Calculated properties

ZrGa2Ge (I4/mmm) was studied in r2SCAN meta-GGA, where its resistivity ρ at 300 K equals 32 uOhm cm.
Within HSE06 hybrid DFT, Al<sub>2</sub>Se<sub>2</sub>Te (I4<sub>1</sub>md) is found to have an average electron effective mass of 0.41 m0.
copper gallium diselenide (P3m1) was studied in HSE06 hybrid DFT, where its electronic DOS in a window of about ±0.2 eV centered on the Fermi energy equals 0.057 states/eV per atom.
Within DFT (PBEsol), Sr<sub>4</sub>P<sub>2</sub>HBr (R-3m) is found to have a K<sub>0</sub> of 29 GPa.
Within DFT (PBEsol), ordered Na<sub>1.5</sub>Li<sub>0.5</sub>O (P-4m2) is found to have an average electron effective mass of 0.37 m0.
Within DD-r2SCANH+SOC, KLaSn<sub>2</sub>O<sub>6</sub> (C2/m) is found to have a calculated minimum direct energy gap of 5.885 eV.
Within DFT (PBEsol), L21 ScCu<sub>2</sub>In is found to have a stiffness matrix element C44 of 79.82 GPa, a Poisson's ratio (Hill) of 0.299, a longitudinal acoustic velocity (polycrystalline average) of 4.879 km/s, a polycrystalline shear wave velocity of 2.613 km/s and a Debye temperature from elastic constants of 346.4 K.
Within DFT (PBEsol), KLiSe (P-6m2) (remark: without LO-TO splitting) is found to have an ω<sub>max</sub>(Γ) of 379 cm⁻¹.
InAl3As2Sb2 (R3m) (+1.5% biaxial strain in the (0001) plane) was studied in PET-OMAD-S (machine-learned potential), where its V/N equals 28 Å³/atom.
In<sub>3</sub>BN<sub>2</sub>P<sub>2</sub> (P-4m2) (ε<sub>biax</sub> = -1.5% in the (001) plane) was studied in DFT (PBEsol), where its electronic DOS in a window of about ±0.2 eV centered on the Fermi energy equals 0.144 states/eV per atom, its E<sub>strain</sub> equals 3.826 meV/atom and its ⟨σ<sub>∥</sub>⟩ (tension positive) equals -2.401 GPa.
Within PET-OMAD-S (machine-learned potential), TiPdSi (Pnma) is found to have a V/N of 14 Å³/atom.
Within HSE06 hybrid DFT, ordered Sn<sub>0.75</sub>Ge<sub>0.25</sub>Te (R3m) (remark: doubtful) is found to have a calculated electronic band gap of 0.4 eV.
Within r2SCAN meta-GGA, TiSnO<sub>4</sub> (I-4m2) (ε<sub>biax</sub> = +1.5% in the (001) plane) is found to have a softest optical mode frequency at q = 0 (negative if unstable) of 61.29 cm⁻¹, an orientation-averaged phonon thermal conductivity at 300 K of 7.031 W/(m·K), a lattice thermal conductivity κ<sub>⊥</sub> (normal to c) at 300 K of 8.807 W/(m·K), a c-axis lattice thermal conductivity at 300 K of 3.478 W/(m·K) and an isotropic average of the lattice thermal conductivity tensor at 300 K in the absence of isotopic disorder of 7.075 W/(m·K).
Mn<sub>3</sub>ZnC (Pm-3m) (ε<sub>biax</sub> = -2.4% in the (110) plane) was studied in r2SCAN meta-GGA (remark: without LO-TO splitting), where its ω<sub>max</sub>(Γ) equals 731 cm⁻¹.
sodium hafnate (C2/c) was studied in r2SCAN meta-GGA (remark: doubtful: two programs disagree under PBEsol), where its hole conductivity effective mass (directional harmonic mean) equals 2.821 m0.
ordered Rb<sub>0.5</sub>Na<sub>0.5</sub>LiTe (P4mm) was studied in PET-OMat-S (machine-learned potential), where its K<sub>0</sub> equals 10 GPa.